Computed values

We ran r2SCAN+rVV10//rev-vdW-DF2 on NH<sub>3</sub>* dissociating to NH<sub>2</sub>* + H* on Rh(111) at 2.5 Me-amd/nm² (1.57 nm² cell, Me-amd: N,N'-dimethylacetamidinate) (remark: not checked against measurements; the slab's lower magnetic state isn't used) and found that its Δ<sub>r</sub>E for separately adsorbed species is -0.08 eV. When the reaction H2* + I* → HI* + H* on Al-terminated D023-ZrAl3(110) is calculated with rev-vdW-DF2 (remark: not checked against measurements), the Δ<sub>r</sub>E for separately adsorbed species is 1.37 eV. We ran r2SCAN+rVV10//rev-vdW-DF2 on the reaction Al(CH3)* → Al* + CH3* on Al/Cu-terminated η2-CuAl(001) (axes b < c < a) (remark: this method puts whole depositions too far uphill) and found that its Δ<sub>r</sub>E for separately adsorbed species is -0.12 eV. When the reaction Ru(chd)(CO)3* + O* → Ru(CO)3* + cyclo[CH(O)CH2CH2CHCHCH]* on Ru(10-11) (chd: 1,3-cyclohexadiene) is calculated with rev-vdW-DF2 (remark: this method puts whole depositions too far uphill; a ligand is bound by another atom than usual), the Δ<sub>r</sub>E for separately adsorbed species is 0.61 eV. We ran rev-vdW-DF2 on the reaction HMe-amd* → Me-amd* + H* on Ni/Si-terminated NiSi(010) (axes b < a < c) (HMe-amd: N,N'-dimethylacetamidine, Me-amd: N,N'-dimethylacetamidinate) (remark: not checked against measurements) and found that its Δ<sub>r</sub>E for separately adsorbed species is -0.48 eV. We ran rev-vdW-DF2//r2SCAN+rVV10 on the reaction O-Ta(NMe2)4* + NH2 → O-Ta(NMe2)3(NMeCH2)* + NH3 (hydrogen abstraction by a radical; following O-H* + Ta(NMe2)5 → O-Ta(NMe2)4* + HNMe2; the grafted Ta is bonded to one O of the surface) on OH-terminated α-cristobalite SiO<sub>2</sub>(101) with 4.9 OH nm⁻² as single silanols (1.63 nm² surface cell) (remark: not checked against measurements) and found that its final-state energy with the by-product desorbed, referenced to the isolated reactants is -1.10 eV, its ΔE (separated reactants → adsorbed products, before desorption) is -1.22 eV and its energy cost of releasing the product molecule from the surface into the gas phase is 0.12 eV. When the reaction H2O* + O* → 2 OH* on Si-terminated NbSi2(10-12) precovered with 13.7 O per nm² (1.53 nm² surface supercell) is calculated with r2SCAN+rVV10//rev-vdW-DF2 (remark: not checked against measurements; the surface itself rearranges; the layer rearranges into a lower form than its reference; the layer rearranges into a higher form than its reference, and a lower one may exist; the layer has a lower arrangement that the search missed; may include a further rebuilding of the surface), the Δ<sub>r</sub>E for separately adsorbed species is -2.90 eV. We ran rev-vdW-DF2 on the reaction Ni(iPr-dad)* + O* → Ni* + CH3CH(CH3)NCH(O)CHNCH(CH3)CH3* on Ni(111) (iPr-dad: 1,4-diisopropyl-1,4-diazabutadiene) (remark: this method puts whole depositions too far uphill) and found that its Δ<sub>r</sub>E for separately adsorbed species is 1.47 eV. When adsorbed AlH(CH<sub>3</sub>)<sub>2</sub>I → adsorbed AlH(CH<sub>3</sub>)<sub>2</sub> + adsorbed I on θ-CuAl<sub>2</sub>(101) with Al/Cu termination is calculated with RPBE//rev-vdW-DF2 (remark: this method puts whole depositions too far uphill; a bond is so stretched that an adsorbate may be little more than its pieces), the Δ<sub>r</sub>E for separately adsorbed species is -0.08 eV. When HCOOH(ad) → COOH(ad) + H(ad) on EtCp/Ir(111) (EtCp precoverage 1.9 × 10¹⁴ cm⁻²) (1.61 nm² surface supercell) is calculated with r2SCAN+rVV10//rev-vdW-DF2 (remark: not checked against measurements), the Δ<sub>r</sub>E for separately adsorbed species is -0.88 eV. When the reaction Si3H8(g) → Si2H5* + SiH3* (dissociative adsorption) at the two atoms of one dimer (bare Ge and bare Ge) on Ge(001)-(2×1):Cl surface, apart from the reacting sites (surface cell area 2.56 nm²) is calculated with RPBE//r2SCAN+rVV10 (remark: not checked against measurements; one fragment hasn't reached its own site; other bonds change too), the E(product) − E(separated reactants) is 0.85 eV. When the reaction P-O + HBr → P-Br + H-O of one molecule with one P-O bond in borophosphosilicate glass with three B and two P to 14 Si (modelled as Si28B6P4O75) (lowest found in a search over such bonds) is calculated with PBE0-D3(BJ) on r2SCAN+rVV10 geometries (remark: the same calculation in r2SCAN+rVV10 missed its lab check on reaction energies; the glass is a bond-switching model), the energy of reaction from the separated gas molecule and glass, negative when energetically favored is -0.11 eV.